We ran rev-vdW-DF2 on Ir(CH2CHCH2)(CO)3 on NH/Ir(211) at a precoverage of 7.7 NH/nm² (slab cell with a surface area of 1.82 nm²) (remark: an adsorbed state may be short-lived; it may split as it lands) and found that its minimum Ir(ads)-Ir(surf) bond distance is 2.68 Å, its d_min(C–Ir), adsorbate C to surface Ir is 1.97 Å, its largest Ir-C bond length inside the adsorbate is 2.16 Å, its r_max(C–C), adsorbate-internal bonds is 1.48 Å and its adsorbate C–O bond length is 1.19 Å.